| Formula | Symmetry | System | Functional | Remark | Result |
|---|---|---|---|---|---|
| reaction Hf(CH3)(NH2)Cp2* → Hf(CH3)Cp2* + NH2* on Hf/N-terminated HfN(100) | - | - | rev-vdW-DF2 | this method missed its lab check | transition-state energy relative to the adsorbed reactant 0.83 eV |
| tin-doped diamond (Fd-3m, 1.56% of C sites substituted, 2.8×10²¹ cm⁻³) | - | neutral dopants arranged periodically, fixed undoped r2SCAN cell, without spin-orbit interaction | HSE06 on r2SCAN geometries | this method missed its lab check; other states lie between the host-like edges | computed doping-induced band gap change between the host-like band edges -0.576 eV |
| free-standing TiO$_2$ in the rutile structure (P42/mnm, (101) slab, thickness = 6 cation layers) | - | 2×1 cell of 50 Å² with 1 (O → 2 Cl) exchanges per face | r2SCAN+rVV10 | not checked against measurements | mean bond length in cation plane 1 from each surface, averaged over both sides 1.919 Å; mean bond length in cation plane 2 from each surface, averaged over both sides 1.940 Å; mean bond length in cation plane 3 from each surface, averaged over both sides 1.948 Å |
| α-aluminum oxide | - | C-C pair (C$_{Al}$–C$_{O}$), lowest-energy configuration for each charge state | DD-r2SCAN | not checked against measurements | relaxation volume of the defect with charge 0 3.0 Å³ |
| amorphous ternary oxide containing indium and zinc in a mole ratio of 1 to 3 | - | O atom (bonded to 1 In and 3 Zn; 3.48 Å from the defect) at an O vacancy holding one H (charge -1; as H on metal; the missing O was bonded to 3 In and 1 Zn; nearest metals In at 1.6 Å, In at 2.0 Å, Zn at 2.3 Å, In at 2.7 Å and In at 3.6 Å) | r2SCAN | such values missed their lab check; a learned potential made the glass; it may ionize in a larger cell; metals trap two of the electrons, and in HSE06 such forms are almost never as stable as charge +1 | ¹⁷O quadrupolar coupling constant C_Q 3.88 MHz; EFG asymmetry parameter η 0.59 |
| isolated slab with 6 metal-atom layers built from bulk P21/c ZrO$_2$ in the (111) orientation | - | bare, doped with 1 Al for Zr and 1 interstitial H per 49 Å² cell, dopants in the middle layers | r2SCAN+rVV10 | not checked against measurements; the k-mesh can miss a band edge | ionization energy of the surface with the higher vacuum level 7.09 eV; depth of the valence band maximum below the lower of the two surface vacuum levels 6.92 eV; electron affinity of the surface with the higher vacuum level 3.03 eV; E$_{EA}$ on the low-vacuum-level side of the slab 2.85 eV; computed bandgap energy (counting any surface states) 4.06 eV |
| amorphous In-Ga-Zn oxide (In:Ga:Zn = 1:4:1) | - | O atom (neighbours Zn at 1.85 Å (which has 4 O), Ga at 2.07 Å (4 O), In at 2.12 Å (5 O), In at 2.13 Å (6 O); 2.95 Å from the defect) at an O vacancy (charge +1; the missing O was bonded to 3 Ga; nearest metals Ga at 1.8 Å, Ga at 2.1 Å, Ga at 3.0 Å, Zn at 3.1 Å and Ga at 3.5 Å) | r2SCAN | not checked against measurements; a learned potential made the glass; this form is never the stable one in HSE06 | ¹⁷O isotropic hfcc -66.9 MHz; ¹⁷O hyperfine coupling A$_{xx}$ (smallest-magnitude principal value) -60.7 MHz; oxygen-17 principal hyperfine parameter A of intermediate magnitude -60.8 MHz; largest-magnitude principal value of the ¹⁷O hyperfine tensor -79.2 MHz |
| the reaction Ru(EtCp)2* → Ru(cyclo[C(CHCH3)CHCHCHCH])(EtCp)* + H* on Al-terminated RuAl(100) precovered with 1.9 (EtCp) per nm² | - | 1.61 nm² cell | RPBE//rev-vdW-DF2 | the layer has a lower arrangement that the search missed; the layer rearranges into a higher form than its reference, and a lower one may exist; the search may have missed a lower arrangement of the layer; the reactant is unbound in this method, so this means little | transition-state energy relative to the adsorbed reactant 2.62 eV |
| silanol-terminated SiO$_2$ (α-cristobalite, (101) face) with 4.9 single ≡Si–OH sites per nm² | - | Cl atom (in Cl3HMoO2; bonded to Mo; accepting 2 H bonds from O; one of 2 alike) of the adsorbed product of the step O-MoCl4* + H2O2 → O-MoCl3(OOH)* + HCl (earlier: MoCl5 binds at O-H and loses Cl as HCl), adsorbate coverage of 0.61 per nm² | PBEsol ΔSCF on r2SCAN+rVV10 geometries | its lab check passed, but had no case like this; the product may have lower forms | binding energy E$_b$ of the chlorine 2p3/2 level with respect to the vacuum level of the surface without adsorbates (calibrated to one measured line) 204.61 eV |
| wurtzite AlN | P63mc | Mg on Al's site next to Si on Al's site, charge 0, atom: Mg with 4 N at 2.01 to 2.07 Å, part of the defect | r2SCAN ΔSCF | such values missed their lab check, which had only other elements; the frozen core may make Mg's shifts 10 to 20% too large | Mg 2p XPS chemical shift vs. Mg on the Al site (q = -1) 0.65 eV; initial-state contribution to the Mg 2p core-level shift relative to substitutional Mg on the Al site in charge state -1 0.63 eV; final-state contribution to the Mg 2p core-level shift relative to Mg on the Al site in charge state -1 0.02 eV |
| initially adsorbate-free p(2×2) asymmetric-dimer Si(100) slab with Cl added at an areal density of 10.2 nm⁻² | - | one impact of a neutral 25 eV Kr atom, impinging normally, impact parameters 1.55 Å (Cl, 0.7 Å below the top) and 1.81 Å (Cl, 1.9 Å below the top), slab 0 K | RPBE on r2SCAN geometries | not checked against measurements; one trajectory, not a mean | post-impact energy of the relaxed slab and all species leaving it, kinetic energy excluded, with respect to the original slab and the isolated projectile 3.17 eV |
| reaction Ru(cymene)(chd)* → Ru(cyclo[CH2CHCHCHCHCH])(cymene)* + H* on Ru(10-15) precovered with 5.9 CO per nm² | - | 1.69 nm² cell, chd: 1,3-cyclohexadiene, cymene: p-cymene | harmonic transition-state theory on RPBE//rev-vdW-DF2 | an adsorbate's ring lies on the surface, and has nearly left its metal; the barrier may be too high, as the path starts above the reactants' lowest state; may be too fast, as any rise to the separated fragments isn't counted; the reactant is unbound in this method, so this means little | log10 of the rate constant of the forward reaction in s⁻¹ at 200 °C 8.0; log10 of the rate constant of the forward reaction in s⁻¹ at 300 °C 8.9; log10 of the rate constant of the forward reaction in s⁻¹ at 400 °C 9.6 |